Calculated properties

Formula, Case, Theory, Remark, Result
4H-SiC (P63mc) with Ga on 6.25% of the C sites (3.0×10²¹ cm⁻³), "periodic array of neutral dopants, site beside 4 Si (hexagonal), at the undoped r2SCAN lattice, site symmetry 3m, no spin-orbit coupling", r2SCAN, "not checked against measurements; another form is close in energy, and other methods may prefer it; the valence band edge is ill-defined", calculated mean energy of the majority-spin Ga p level in the gap (above the valence band edge) 0.30 eV; calculated bottom of the majority-spin Ga p level in the gap (above the valence band edge) -0.81 eV; calculated top of the majority-spin Ga p level in the gap (above the valence band edge) 0.90 eV; fractional occupation of the in-gap Ga p level in the majority spin channel 100 %; share on Ga of the majority-spin Ga p level in the gap 31 %
gaseous Zr(OH)⁺, "triplet, cation of: hydroxozirconium", ωB97M-V//ωB97X-D3(BJ), "the singlet is spin-contaminated, so the true gap is probably about twice this", S–T gap E_singlet − E_triplet (without ZPVE) 0.18 eV